Mn2CoMoO6 (R3) by r2SCAN-L (remark: doubtful) → magnetization M 0.50 μ_B/atom
Fe5Ni (P4/mmm), +3% [001] uniaxial strain by HSE06 hybrid DFT (remark: not the ground state) → magnetization M 2.63 μ_B/atom
Ti3Te4 (R-3m) by LDA+SOC → magnetization M 0.33 μ_B/atom
K2SrNi2S4 (C2/m) by r2SCAN meta-GGA → magnetization M 0.41 μ_B/atom
Ni5Si (C2/m) by HSE06 hybrid DFT → magnetization M 0.54 μ_B/atom
Ru2Ni2Co (Immm) by DFT (PBEsol) → magnetization M 0.21 μ_B/atom
CrAl (Pm-3m) by rSCAN (remark: not the ground state) → magnetization M 1.44 μ_B/atom
Gd3Sc3TeO12 (R3) by PBEsol+U → magnetization M 1.11 μ_B/atom
MgV2Rh3 (P4/mmm) by rSCAN → magnetization M 0.35 μ_B/atom
Sc2NbVO7 (Cm) by LAK → magnetization M 0.18 μ_B/atom
Mn9CoPt2 (P-3m1) by r2SCAN meta-GGA (remark: not the ground state) → magnetization M 2.75 μ_B/atom
Mn3ZnS2Te2 (R3m) by DFT-LDA (remark: not the ground state) → magnetization M 1.86 μ_B/atom
CaMn2As2 (P-3m1) by HSE06 hybrid DFT (remark: not the ground state) → magnetization M 2.00 μ_B/atom
Gd3AlC (Pm-3m) by PBEsol+U → magnetization M 4.27 μ_B/atom
Ti4NbCo5 (P4/mmm) by r2SCAN meta-GGA → magnetization M 0.55 μ_B/atom
Rb2CrH5 (P4/mmm) by r2SCAN meta-GGA (remark: not the ground state) → magnetization M 0.38 μ_B/atom
Sc2CrN3 (C2/m) by PBEsol+SOC → magnetization M 0.00 μ_B/atom
Co2Si (Fm-3m), under biaxial strain of +2% in the (001) plane, other dimensions fixed by OFR2 → magnetization M 0.16 μ_B/atom
FeB (Cmcm), under biaxial strain of +2.4% in the (001) plane, other dimensions fixed by r2SCAN meta-GGA → magnetization M 1.02 μ_B/atom; vs observed: unstrained FeB (FeB type, Pnma): saturation moment per atom = 0.56 μB (bulk magnetic measurements)
NaLi2MoF6 (R-3), +3% uniaxial strain along [0001], other dimensions held by mBJ → magnetization M 0.30 μ_B/atom
CrAl2ScN (P4/mmm), lattice parameters set to CrFe2ScN values by HSE06 hybrid DFT → magnetization M 0.47 μ_B/atom
Ni7Ag (Fm-3m), lattice parameters set to Pd7Ag values by DFT (PBEsol) → magnetization M 0.60 μ_B/atom
FeCoB (Ima2) by TM → magnetization M 1.09 μ_B/atom
Co3Ge (Pm-3m) by LAK → magnetization M 1.42 μ_B/atom